Calculated properties

When (001)-oriented polar orthorhombic HfO2 (space group Pca2_1) between short-circuited (110)-oriented tantalum electrodes (8 cation planes thick, bcc Ta strained to fit the film, abrupt single-domain model, polarization counted from cubic fluorite, at the interface that the polarization points away from) is calculated with r2SCAN+rVV10 (remark: not checked against measurements), the number of contacts from film O to electrode Ta, normalized by interface area is 22.9 per nm², the closest O(film)···Ta(electrode) contact is 2.11 angstrom, the mean contact distance d(O_film–Ta_electrode) is 2.23 angstrom, the number of contacts from film Hf to electrode Ta, normalized by interface area is 29.3 per nm², the closest Hf(film)···Ta(electrode) contact is 2.95 angstrom and the mean contact distance d(Hf_film–Ta_electrode) is 3.54 angstrom. We ran B2GP-PLYP-D3(BJ)//ωB97X-D3(BJ) on the gas-phase dissociation Cu(dmap) → Cu + dmap (dmap: 1-dimethylamino-2-propoxo) (remark: not checked against measurements) and found that its bond dissociation energy at 0 K is 3.26 eV. We ran r2SCAN+rVV10//rev-vdW-DF2 on SiHCH2CHCH2* dissociation to SiCH2CHCH2* + H* on the NiSi(111) surface exposing both Ni and Si (remark: not checked against measurements; the surface itself rearranges; a pose that displaces a surface atom is lower) and found that its surface reaction energy ΔE, each adsorbate in its own cell is -0.41 eV. We ran r2SCAN ΔSCF on r2SCAN+rVV10 geometries on a surface O atom (bonded to 2 Si; 2.7 Å below the surface's top heavy atom; one of 4 alike) of (101) surface of α-cristobalite SiO2 bearing 2.4 trimethylsiloxy and 2.4 OH groups per square nanometer (remark: its lab check passed, but had no case like this; one of several forms of this termination) and found that its O 1s XPS binding energy on the vacuum scale with single-line experimental calibration is 536.72 eV, its oxygen 1s core-electron binding energy shift (ΔCEBE) from the same level in the substrate is -0.55 eV, its initial-state part of BE(O 1s) − BE(substrate O 1s) is -0.41 eV and its ΔBE_final(O 1s) vs. substrate peak is -0.14 eV.